Simulation summary

PdNiGe (P4/nmm)
functional: SCAN
volume: 13 Å³/atom

ZrTiS2Se2 (P3m1), (0001) biaxial strain, ε = -3%
functional: PBE+D3(BJ)
volume: 20 Å³/atom

TiBr3, sheet, in-plane εxx = εyy = -0.75%
functional: PET-OMat-S+D3(BJ) (machine-learned potential)
strain energy per atom: 0.547 meV atom⁻¹
average in-plane stress σ2D (+ tensile, − compressive): -0.287 N/m

MgHgS2 (P-4m2)
functional: PET-OMat-S (machine-learned potential)
E_form: -0.8 eV/atom

L10-ordered MnGa, at a pressure of 3 GPa
functional: PW91
electronic DOS in a window of about ±0.2 eV centered on the Fermi energy: 0.460 states/eV per atom
⟨vF⟩: 5.233 10⁵ m/s
spin polarisation near the Fermi level: -26.00 %
largest atomic spin magnetic moment: 2.495 μ_B

KNi2Se2 (I4/mmm), (001) biaxial strain, ε = -1%
functional: DFT (PBEsol)
electronic DOS in a window of about ±0.2 eV centered on the Fermi energy: 1.107 states/eV per atom
strain energy per atom: 0.830 meV atom⁻¹
avg. in-plane stress (+ = tension): -0.679 GPa

PtNiGeSi (P21/m), uniaxial strain ε = +1% along [100]
functional: DFT (PBEsol)
electronic DOS in a window of about ±0.2 eV centered on the Fermi energy: 0.367 states/eV per atom

L12 Pt3Ga (Pm-3m), +3% uniaxial strain along [001]
functional: DFT (PBE)
density ρ: 17.62 g/cm3
average nearest-neighbor distance: 2.758 Å
distance from gallium to the closest atom in its first coordination shell: 2.758 Å
longest Ga bond length in the first coordination shell: 2.814 Å
average lateral strain: -0.984 %

Si3C (P-4m2)
functional: Tersoff (force field)
remark: without LO-TO splitting
highest optical phonon frequency at Γ: 870 cm-1

Zn2PbSn (Pm)
functional: revPBE
volume: 24 Å³/atom

Ge2ZrSnO6 (P4/mmm)
functional: DFT-LDA
density ρ: 5.761 g/cm3
average nearest-neighbor distance: 2.167 Å
a-axis length: 5.670 Å
unit cell dimension c: 4.045 Å
average distance from the Ge site to its 12 nearest neighbors: 2.844 Å

BiPO5 (Cc)
functional: DFT (PBE)
volume: 15 Å³/atom

ScGaO3 (C2/m), uniaxial strain ε = -2% along [100]
functional: DFT (PBEsol)
strain energy per atom: 2.354 meV atom⁻¹
applied uniaxial stress (σ > 0 for tension): -2.963 GPa

Nd3Ni2Sn7 (Cmmm)
functional: DFT (PBE)
a-axis length: 4.623 Å
unit-cell edge length b: 27.58 Å
unit cell dimension c: 4.586 Å

V2SSe3 (P3m1), using the Mo2SSe3 cell parameters
functional: vdW-DF-cx
electronic DOS in a window of about ±0.2 eV centered on the Fermi energy: 0.471 states/eV per atom
spin polarisation near the Fermi level: -15.37 %
largest atomic spin magnetic moment: 0.798 μ_B

TiW2MoSi8 (Cmmm)
functional: DFT (PBEsol)
density ρ: 7.571 g/cm3
average nearest-neighbor distance: 2.607 Å
a-axis length: 4.536 Å
unit-cell edge length b: 7.872 Å
unit cell dimension c: 9.045 Å
average distance from the Ti site to its 10 nearest neighbors: 2.614 Å